DFT results

| formula | space group | case | method | volume [A^3/atom] |
|---|---|---|---|---|
| Pb₇S₄Se₃ | R3̄m | R3̄m-type order, 43% pairs of dissimilar atoms | PBE | 28 |